Calculated properties

Cu1 Ga1 Ir1 Mg3 Y3 in P$\bar{6}$, hexagonal; DFT-r2SCAN; V$_{zz}$ at the Ir nucleus: 28.6 ×10²¹ V/m²; η$_{Q}$(Ir): 0.00; size of the Ir NMR quadrupolar coupling C$_{Q}$: 564 MHz; highest ν$_{NQR}$(Ir): 282 MHz
Au1 La1 Pd4 in Cmmm, orthorhombic; DFT-r2SCAN; V$_{zz}$ at the Au nucleus: -27.3 ×10²¹ V/m²; η$_{Q}$(Au): 0.81
LaAuSb2 in P4/nmm; r2SCAN+rVV10; V$_{zz}$ at the Au nucleus: -3.48 ×10²¹ V/m²; η$_{Q}$(Au): 0.00; size of the Au NMR quadrupolar coupling C$_{Q}$: 46.0 MHz; highest ν$_{NQR}$(Au): 23.0 MHz
Ir3 Rh1 Si4 Zr2 in P$\bar{4}$m2, tetragonal; DFT-r2SCAN; V$_{zz}$ at the Rh nucleus: 0.40 ×10²¹ V/m²
FeCo2Pt in I4/mmm; DFT-r2SCAN; V$_{zz}$ at the Co nucleus: -0.99 ×10²¹ V/m²; size of the Co NMR quadrupolar coupling C$_{Q}$: 10.1 MHz; highest ν$_{NQR}$(Co): 2.16 MHz
Au2 La1 Ni3 in P6/mmm, hexagonal; DFT-r2SCAN; V$_{zz}$ at the Au nucleus: -32.8 ×10²¹ V/m²; η$_{Q}$(Au): 0.00; size of the Au NMR quadrupolar coupling C$_{Q}$: 434 MHz; highest ν$_{NQR}$(Au): 217 MHz
Au1 Cu2 Si1 in Pmmm, orthorhombic; DFT-r2SCAN; V$_{zz}$ at the Au nucleus: 2.79 ×10²¹ V/m²; η$_{Q}$(Au): 0.82
Au1 Gd1 Sn1 Te3 in Cmcm, orthorhombic; r2SCAN+rVV10; V$_{zz}$ at the Au nucleus: 4.47 ×10²¹ V/m²; η$_{Q}$(Au): 0.51
Fe1 Hf1 Ir1 in Imma, orthorhombic; DFT-r2SCAN; V$_{zz}$ at the Ir nucleus: -20.6 ×10²¹ V/m²; η$_{Q}$(Ir): 0.03; size of the Ir NMR quadrupolar coupling C$_{Q}$: 406 MHz; highest ν$_{NQR}$(Ir): 203 MHz
Ir2 Ti4 Zn3 in C2/m, monoclinic; DFT-r2SCAN; V$_{zz}$ at the Ir nucleus: 10.5 ×10²¹ V/m²; η$_{Q}$(Ir): 0.18; size of the Ir NMR quadrupolar coupling C$_{Q}$: 208 MHz; highest ν$_{NQR}$(Ir): 105 MHz
Mn4 Pd5 Pt1 in C2/m, monoclinic; DFT-r2SCAN; V$_{zz}$ at the Pt nucleus: -10.9 ×10²¹ V/m²; η$_{Q}$(Pt): 0.97
NiRhIr2 in C2/m; DFT-r2SCAN; V$_{zz}$ at the Ir nucleus: 5.53 ×10²¹ V/m²; η$_{Q}$(Ir): 0.00; size of the Ir NMR quadrupolar coupling C$_{Q}$: 109 MHz; highest ν$_{NQR}$(Ir): 54.5 MHz
Au1 F1 O1 in R$\bar{3}$, rhombohedral; DFT-r2SCAN; V$_{zz}$ at the Au nucleus: 5.35 ×10²¹ V/m²; η$_{Q}$(Au): 0.46; size of the Au NMR quadrupolar coupling C$_{Q}$: 70.7 MHz; highest ν$_{NQR}$(Au): 36.6 MHz
Al4 Au1 Cu1 in P4/mmm, tetragonal; DFT-r2SCAN; V$_{zz}$ at the Au nucleus: -9.48 ×10²¹ V/m²; η$_{Q}$(Au): 0.00; size of the Au NMR quadrupolar coupling C$_{Q}$: 125 MHz; highest ν$_{NQR}$(Au): 62.7 MHz
Ir1 Na4 O8 Pd3 in C2/m, monoclinic; DFT-r2SCAN; V$_{zz}$ at the Ir nucleus: -33.3 ×10²¹ V/m²; η$_{Q}$(Ir): 0.33; size of the Ir NMR quadrupolar coupling C$_{Q}$: 657 MHz; highest ν$_{NQR}$(Ir): 335 MHz
Ba1 Cl6 Hg1 Pb1 in P$\bar{3}$1c, trigonal; r2SCAN+rVV10; V$_{zz}$ at the Hg nucleus: -0.39 ×10²¹ V/m²; η$_{Q}$(Hg): 0.00; size of the Hg NMR quadrupolar coupling C$_{Q}$: 3.67 MHz; highest ν$_{NQR}$(Hg): 1.84 MHz